## orthorhombic AgBaLaS2Te [Cmcm]
r²SCAN+rVV10 results
computed least direct gap: 1.53 eV
computed band gap with spin-orbit coupling: 1.45 eV